{"compound": "ZrBaF₆", "space_group": "P2₁/c", "method": "r2SCAN meta-GGA", "conduction-band density-of-states effective mass [m0]": 6.6, "effective conduction band density of states (300 K) [cm^-3]": 4.2e+20, "energy separation to the next conduction band [eV]": 0.00, "hole effective mass m_h* [m0]": 11, "m_dh* [m0]": 11, "effective density of states in the valence band at 300 K [cm^-3]": 8.6e+20}
{"compound": "Ba2Mn2O5", "space_group": "Imma", "method": "r2SCAN+U", "nearest-neighbour bond length d(Mn–O) [Å]": 1.86, "nearest-neighbour bond length d(Ba–O) [Å]": 2.69}
{"compound": "Pt2Sn", "space_group": "Pnma", "method": "r2SCAN meta-GGA", "main component V_zz of the EFG tensor at Sn [×10²¹ V/m²]": -12.5, "η_Q(Sn)": 0.39}
{"compound": "C₁₁H₁₂Cl₂", "space_group": "P-1", "method": "HSE06 hybrid DFT", "calculated minimum direct band gap [eV]": 5.28, "calculated electronic band gap E_g with SOC included [eV]": 5.17}
{"compound": "Al(OH)2I·2H2O", "space_group": "C2/c", "method": "HSE06 hybrid DFT", "calculated minimum direct band gap [eV]": 5.53, "calculated electronic band gap E_g with SOC included [eV]": 5.26, "calculated direct gap E_g,dir with spin-orbit coupling included [eV]": 5.26}
{"compound": "cubic Laves phase Ru₂Np", "method": "r2SCAN meta-GGA", "plasma frequency [eV]": 3.84, "root mean square (RMS) electron velocity on the Fermi surface [×10⁵ m/s]": 3.25, "product of electrical resistivity ρ and carrier mean free path λ [×10⁻¹⁶ Ω m²]": 12.3, "degree of spin polarization of the current [%]": -6}
{"compound": "CePdAl", "space_group": "P-62m", "method": "r2SCAN meta-GGA", "nearest-neighbour bond length d(Pd–Al) [Å]": 2.67, "nearest-neighbour bond length d(Ce–Pd) [Å]": 3.02}
{"compound": "SnPbSr₂O₆", "space_group": "P2₁/c", "method": "r2SCAN shifted to the HSE06 gap", "calculated onset energy in excess of the band gap E_g [eV]": 0.34, "energy at which direct absorption first reaches 10 per micrometre [eV]": 2.96, "α at 589 nm (direct transitions only) [per μm]": 0.00, "limiting efficiency of a 0.5-micrometre-thick solar cell based on the direct absorption spectrum [%]": 8.6}
{"compound": "Tl6SBr4", "space_group": "P4/mnc", "method": "r2SCAN+rVV10 shifted to the HSE06 gap", "long-wavelength limit of the optical refractive index n_∞": 2.55, "ε_inf": 6.50, "refractive index n (λ = 589 nm)": 2.85, "optical anisotropy Δn in the long-wavelength limit": 0.106, "birefringence (λ = 589 nm)": 0.309, "energy at which direct absorption first reaches 1 per micrometre [eV]": 2.22}
{"compound": "Pt₈LaCaB₂", "space_group": "P6/mmm", "method": "r2SCAN meta-GGA", "interband part of Im ε(ω) at a photon energy of 3 eV": 15, "interband part of Im ε(ω) at a photon energy of 5 eV": 5.9}
{"compound": "Ir₂CaK₃O₉", "space_group": "P6₃/mmc", "method": "r2SCAN meta-GGA", "plasma frequency [eV]": 0.59, "root mean square (RMS) electron velocity on the Fermi surface [×10⁵ m/s]": 0.72, "product of electrical resistivity ρ and carrier mean free path λ [×10⁻¹⁶ Ω m²]": 120, "minimum plasma energy ħω_p [eV]": 0.28, "largest principal value of ω_p [eV]": 0.69, "best-axis ρλ [×10⁻¹⁶ Ω m²]": 87.8}
{"compound": "Np₃CoTl₂O₁₂", "space_group": "P-1", "method": "r2SCAN+U", "opposite-spin valence band edge below the VBM [eV]": 0.09, "absolute difference between majority- and minority-spin CBM energies [eV]": 0.00}